Within CCSD(T)//ωB97X-D3(BJ), the homogeneous gas-phase protolytic reaction between Sc(OH)2Cl and H2O producing Sc(OH)3 and HCl (remark: the same calculation in ωB97M-V missed its lab check on transition metals' reaction enthalpies; a structure keeps a stray imaginary mode) is found to have an enthalpy of reaction at 298 K of 46.0 kJ/mol.

the homogeneous gas-phase protolytic reaction between Ta(CH3O)4(NH2) and NH3 producing Ta(CH3O)3(NH2)2 and CH3OH was studied in PBE0-D3(BJ)//ωB97X-D3(BJ) (remark: the same calculation in ωB97M-V missed its lab check on transition metals' reaction enthalpies), where its enthalpy of reaction at 298 K equals 48.0 kJ/mol.

the homogeneous gas-phase protolytic reaction between BH(CH3)2 and H2 producing BH2CH3 and CH4 was studied in ωB97M-V//ωB97X-D3(BJ), where its enthalpy of reaction at 298 K equals -1.9 kJ/mol, its ΔrG(100 °C, 1 bar) equals -7.3 kJ/mol, its ΔrG(200 °C, 1 bar) equals -8.6 kJ/mol, its ΔrG(300 °C, 1 bar) equals -9.6 kJ/mol and its ΔrG(400 °C, 1 bar) equals -10.3 kJ/mol.

BHBr2(g) + BH3(g) → 2 BH2Br(g) was studied in PW6B95-D3(BJ)//ωB97X-D3(BJ) (remark: not checked against measurements), where its enthalpy of reaction at 298 K equals -13.3 kJ/mol.

Within ωB97M-V//ωB97X-D3(BJ), the gas-phase ligand exchange Pt(CH3)3Cp + Zn(C2H5)2 → Pt(C2H5)(CH3)2Cp + Zn(C2H5)(CH3) (remark: not checked against measurements) is found to have an enthalpy of reaction at 298 K of -22.8 kJ/mol, a ΔrG(100 °C, 1 bar) of -18.4 kJ/mol, a ΔrG(200 °C, 1 bar) of -17.8 kJ/mol, a ΔrG(300 °C, 1 bar) of -17.3 kJ/mol and a ΔrG(400 °C, 1 bar) of -16.8 kJ/mol.

the homogeneous gas-phase protolytic reaction between SiCl2(CH3)2 and HCl producing SiCl3CH3 and CH4 was studied in ωB97M-V//ωB97X-D3(BJ), where its enthalpy of reaction at 298 K equals -84.9 kJ/mol, its ΔrG(100 °C, 1 bar) equals -81.1 kJ/mol, its ΔrG(200 °C, 1 bar) equals -79.9 kJ/mol, its ΔrG(300 °C, 1 bar) equals -78.4 kJ/mol and its ΔrG(400 °C, 1 bar) equals -76.8 kJ/mol.

the gas-phase oxidative addition MoI4 + HI → MoHI5 was studied in CCSD(T)//ωB97X-D3(BJ) (remark: the same calculation in ωB97M-V missed its lab check on transition metals' reaction enthalpies), where its enthalpy of reaction at 298 K equals 68.9 kJ/mol.

the gas-phase protolysis Pt(MeCp)(CH3)3 + HBr → Pt(MeCp)(CH3)2Br + CH4 was studied in ωB97M-V//ωB97X-D3(BJ) (remark: this method missed its lab check on transition metals' reaction enthalpies), where its enthalpy of reaction at 298 K equals -98.8 kJ/mol, its ΔrG(100 °C, 1 bar) equals -95.1 kJ/mol, its ΔrG(200 °C, 1 bar) equals -94.2 kJ/mol, its ΔrG(300 °C, 1 bar) equals -93.3 kJ/mol and its ΔrG(400 °C, 1 bar) equals -92.2 kJ/mol.